Calculated properties

An ordered monolayer of the alkyne C8H6 (R-C≡CH → RCC* + ½ H2, R = phenyl) on unmodified platinum (111) (molecules packed at 3.75 per nm², 1 to a cell) was studied in optB88-vdW on rev-vdW-DF2 geometries (remark: not checked against measurements), where its energy change per molecule on reaction of the gas with the uncoated surface (negative if energy is released) equals -1.65 eV.

Within HSE06 hybrid DFT, yttrium substituting for titanium (YTi) in rutile titania in P42/mnm, No. 136 (charge 0, spin 1/2, about C1 symmetry, nucleus: O with 3 Ti at 2.11 to 2.17 Å, with the most spin) is found to have a ¹⁷O A-tensor eigenvalue of smallest magnitude of 78.4 MHz, an intermediate-magnitude principal value of the ¹⁷O hyperfine tensor of 79.0 MHz, a principal component of A(¹⁷O) with the largest absolute value of -311 MHz and an A_iso^core(¹⁷O) of 112 MHz.

Within HSE06 hybrid DFT, S migration by the vacancy mechanism in C in Fd-3m (path: the lowest for long-range travel, on C's site, paired with a vacancy of C, charge 0) (remark: the same calculation in r2SCAN missed its lab check) is found to have an activation volume for migration (positive when the barrier increases with pressure) of 4.7 Å^3, a dE_m/dε for in-plane biaxial strain, (001) plane (ε > 0 in tension, min. over orientations) of -399 meV/%, a rate of change of the diffusion barrier with equibiaxial tensile strain in the (001) plane, highest value over orientations of 62 meV/%, a (∂E_m/∂ε)_min over orientations, uniaxial stress along [110], tension positive of -277 meV/% and a max. dE_m/dε over orientations (uniaxial stress ∥ [110], tensile ε > 0) of 278 meV/%.

an MFM capacitor at V = 0 (film: Pca21 Hf0.5Zr0.5O2 (001), both electrodes: IrO2 (100) with O termination) (8 cation planes thick, ordered alloy, rutile IrO2 strained to fit the film, abrupt single-domain model, polarization counted from cubic fluorite, with 1/2 O added and 1/2 H added for each outermost cation at its top interface, polarized away from the top interface, at the interface that the polarization points away from) was studied in r2SCAN+rVV10 (remark: not checked against measurements; the film reconstructed here), where its maximum protrusion of film oxygen beyond the film's outermost cations equals 1.48 angstrom.

A C atom (in C7H9O3Ru; bonded to H, O and 2 C; one of 2 alike) of the adsorbed product of the step O-Ru(EtCp)* + O3 → O-Ru(EtCpO3)* (earlier: Ru(EtCp)(dmpd) binds at O-H and loses dmpd as Hdmpd; dmpd = 2,4-dimethylpentadienyl) on α-cristobalite SiO2(101) surface with 4.9 single silanol groups per nm² (coverage 0.61 × 10¹⁴ cm⁻²) was studied in HSE06 ΔSCF on r2SCAN+rVV10 geometries (remark: not checked against measurements; the product may have lower forms), where its core-level C 1s binding-energy shift (relative to C bonded to H, 2 C and Ru in gaseous Ru(EtCp)(dmpd), C-C 1.43 Å, C-Ru 2.22 Å) equals 2.22 eV.

Within B3LYP-D4/C-PCM, the fifth transition state in the aqueous cleavage of the B-N bond of B(NH2)2-NHB(NH2)2 (a cluster model of boron nitride) by water (helped by H3PO4) (3 further explicit waters, etchant at 1 mol/L, associative path; at this point: B-N breaks) is found to have an internuclear distance of the scissile B–N bond to the leaving group of 2.289 angstrom and a magnitude of the unstable-mode frequency of 192 cm-1.

Within r2SCAN+rVV10, the etch step (*Ge)SiH2(OH) + HF(g) + H2O(g) → *GeH + H2O(g) + SiH2F(OH)(g) (HF breaking the last Si-Ge back bond, with H2O as the proton's relay) on Ge(111), with one H on each top Ge atom (1.25 nm² cell) is found to have an outward surface dipole change per cell from before to after the step, with any gas-phase product removed of 0.11 e Å.

(benzene)(1,3-cyclohexadiene)ruthenium adsorbed on Ru(0001), with a quarter layer of O in hcp hollows (2×2) (associative (non-dissociative) adsorption at 0.99 nm⁻²) was studied in r2SCAN+rVV10 (remark: partly dissociated, with a bond stretched by over 18%; at best metastable, as a reacted form is lower in r2SCAN+rVV10), where its d(Ru_ads–Ru_surf), shortest equals 2.56 angstrom, its shortest Ru_ads–O_surf bond distance equals 2.38 angstrom, its largest change in Ru–C bond distance upon adsorption equals 2.768 angstrom, its largest change in C–H bond distance upon adsorption equals 0.094 angstrom and its largest change in C-C bond length on adsorption equals -0.031 angstrom.

CH3OH* dissociation to CH3O* + H* on O/Rh(111) with 11.9 O atoms/nm² (supercell area of 1.01 nm²) was studied in harmonic transition-state theory on optB88-vdW//rev-vdW-DF2 (remark: the same calculation in rev-vdW-DF2 missed its lab check on clean surfaces' barriers), where its log₁₀ of the forward rate constant k_f (s⁻¹) at 200 °C equals -1.1, its log₁₀ of the forward rate constant k_f (s⁻¹) at 300 °C equals 1.4, its log₁₀ of the forward rate constant k_f (s⁻¹) at 400 °C equals 3.1, its log10 of the reverse rate coefficient in s⁻¹ per surface site at 300 °C, for unit coverages of the reacting species equals 11.0 and its log10 γ (reaction probability per gas-phase collision with the surface, no blocking by the layer, 300 °C) equals -8.1.

the reaction SiClOCH(CH3)2* → SiOCH(CH3)2* + Cl* on Si/Ti-terminated Ti5Si3(0001) was studied in r2SCAN+rVV10//rev-vdW-DF2 (remark: not checked against measurements; run without spin, with rev-vdW-DF2's change with spin added; the program warned about an electronic state), where its reaction energy for separately adsorbed reactants and products equals -0.82 eV.

A surface Zr atom (bonded to 6 O, and to Cl of the adsorbate; 1.3 Å below the adsorbate-free surface's top heavy atom) beside the adsorbed product of the step O-H* + AlMe2Cl → O-AlMeCl* + CH4 on hydroxyl-covered monoclinic ZrO2(-111) with a bridging OH density of 4.5 × 10¹⁴ cm⁻² (coverage 0.75 × 10¹⁴ cm⁻²) was studied in HSE06 ΔSCF on r2SCAN+rVV10 geometries (remark: its lab check passed, but had no case like this; the product may have lower forms; less sure for a transition metal in a compound), where its zirconium 3d5/2 core-electron binding energy shift (ΔCEBE) from the same level in the substrate equals 0.44 eV.

A Zn atom (bonded to 4 O; 3.23 Å from the defect) at an O vacancy (charge +2; the missing O was bonded to 3 In; nearest metals In at 2.5 Å, In at 2.6 Å, In at 3.0 Å, Zn at 3.2 Å and Zn at 3.4 Å) in amorphous 3:1:2 indium-gallium-zinc oxide was studied in LAK on r2SCAN geometries (remark: such values missed their lab check; a learned potential made the glass), where its C_Q(⁶⁷Zn) equals 22.2 MHz.

Within rev-vdW-DF2 on r2SCAN+rVV10 geometries, Cl/graphene (one Cl atom, pristine free-standing sheet) (remark: r2SCAN+rVV10 missed the one such barrier measured; bonds of the sheet break open; partly strain, at r2SCAN+rVV10's lattice constant) is found to have an energy of the penetration transition state with respect to the isolated atom of 11.97 eV and a transition-state energy for crossing the sheet vs. ½ Cl2 of 13.38 eV.

Within r2SCAN meta-GGA, Ar trapped at a vacancy of Al in CoAl in Pm-3m (remark: not checked against measurements; run without spin, though r2SCAN would give the crystal moments; the small cell strains the interstitial, raising its energy) is found to have a log₁₀ c_v for 50% Ar trapping at 100 °C (c_v in vacancies per host atom) of -95.1, a log₁₀ c_v for 50% Ar trapping at 400 °C (c_v in vacancies per host atom) of -52.7 and a log₁₀ c_v for 50% Ar trapping at 800 °C (c_v in vacancies per host atom) of -33.1.

Within DD-r2SCAN, nitrogen substituting for oxygen next to zirconium substituting for gallium (NO–ZrGa) in beta-gallium(III) oxide (lowest formation energy configuration for each q) (remark: the pair may not be bound; its two charges lie on unlike sites or axes; not checked against measurements) is found to have a (+/0) donor level above the valence band of 2.53 eV, a pressure coefficient of the energy separation from the VBM up to the (+1/0) level of 3 meV/GPa and a pressure coefficient of the depth of the (+1/0) charge transition level below the conduction band edge of 41 meV/GPa.

acid hydrolysis of the Ge–Si bond in the SiGe cluster model GeH2(OH)-SiH3 by aqueous H3O⁺ (microsolvated by 3 extra waters, 1 mol/L etchant, associative route, not the most favorable path found) was studied in PBE0-D3(BJ)/SMD//B3LYP-D4 (remark: this method missed its lab check; rough, as a constrained structure stands in for a saddle; probably too high, as the hydronium must stay beside the bond; ωB97M-V's barriers for Ge and SiGe are far above those from measured etch rates), where its Δ‡G at 25 °C (greatest increase from the reactants or any preceding local minimum) equals 196.5 kJ mol⁻¹.

Within r2SCAN meta-GGA, P substituting for Al at the coincidence interface of Al3Sc(111) with N-terminated wurtzite AlN(000-1) (most stable site, one solute atom per 1.16 nm², matched at 4:13 surface cells, rotated by 13.9°, AlN strained by 3.2% and 3.2%) (remark: an idealized interface, with no sites tried inside the AlN) is found to have a shortest P-Al distance from the solute of 2.43 angstrom, a shortest P-Sc distance from the solute of 2.64 angstrom and a volume of the Voronoi polyhedron around the P solute of 18.0 Å^3.

Within rev-vdW-DF2, the elementary step C2H5* + O* → C2H4* + OH* on Ir(100) (remark: this method missed its lab check; a lower path, on which other bonds change too, may exist) is found to have a reaction barrier referenced to the separately adsorbed reactants of 0.70 eV.

Within binary-encounter-Bethe (BEB) theory on Hartree-Fock orbitals with an ωB97M-V threshold, gaseous SeBr(NH2) (name: amidobromoselenium) (remark: this method missed its lab check) is found to have a σ_max (total electron-impact ionization) of 10.5 Å².

Silver substituting for aluminum (AgAl) in α-aluminum oxide (overall spin moment 1 μB when the defect charge is +1, 2 μB when it is 0) was studied in HISS (remark: such barriers missed their lab check, and real ones can be far lower), where its E_b (Marcus), hole capture, q = 0 equals 0.04 eV.

Within r2SCAN+rVV10 on rescaled rev-vdW-DF2 geometries, boron interstitial in the subsurface region of ZrSi2(021) (Si-terminated) (c < a < b, 1.6 B nm⁻², lowest-energy position down to 2.58 Å below the surface) (remark: the same calculation in rev-vdW-DF2 missed its lab check on pure metals; metastable, as a structure with a displaced host atom lies lower) is found to have an absorption energy of B relative to BH3(g) − 3/2 H2(g) (negative = exothermic) of 0.21 eV and an E − E(B on surface) of 0.96 eV.

An In atom (with a share of the trapped electrons; neighbours O at 2.09, 2.10, 2.12 and 2.22 Å; nearest metal In at 2.90 Å; 1.9 Å from the defect) at an O vacancy (charge 0; the missing O was bonded to 4 In; nearest metals In at 1.9 Å, In at 1.9 Å, In at 2.3 Å, In at 2.4 Å and In at 3.8 Å) in amorphous indium zinc oxide with an atomic In:Zn ratio of 5:1 was studied in HSE06 ΔSCF on r2SCAN geometries (remark: not checked against measurements; a learned potential made the glass; it may ionize in a larger cell), where its XPS chemical shift ΔE_b of the In 3d level relative to its mean in the defect-free film equals -0.43 eV.

O_i near the a-Al2O3/a-SiO2 interface (0.3 Å into the amorphous SiO2 from interface 2, bonded to 1 Al + 1 O + 1 Si at charge 0, bonded to 3 Al at charge -2) was studied in TASK (remark: one site in one model; a metastable level in HSE06; its depth differs with its charge; the same calculation in HSE06 missed its lab check), where its (0/-1) charge transition level above the VBM of amorphous Al2O3 equals 1.12 eV and its (-1/-2) charge transition level above the VBM of amorphous Al2O3 equals 0.84 eV.

Within HSE06 on r2SCAN geometries, an H on metal at an O vacancy holding one H (charge +1) in amorphous indium gallium oxide with an atomic In:Ga ratio of 2:1 (remark: such values missed their lab check, which had only other elements; a learned potential made the glass; some sites aren't minima in HSE06; some sites include a lasting rearrangement of the glass) is found to have a ²H nuclear quadrupole coupling constant C_Q (mean absolute value, 24 sites) of 0.054 MHz, a min abs(C_Q) for ²H over 24 sites of 0.030 MHz, a largest absolute ²H quadrupole coupling constant C_Q among 24 sites of 0.080 MHz, a ²H C_Q magnitude std. dev. (1σ, 24 sites) of 0.016 MHz, a magnitude of the ²H quadrupole coupling constant C_Q (e²qQ/h), mean of 5 sites bonded to 2 In of 0.051 MHz and a magnitude of the ²H quadrupole coupling constant C_Q (e²qQ/h), mean of 4 sites bonded to 2 In and 1 Ga of 0.048 MHz.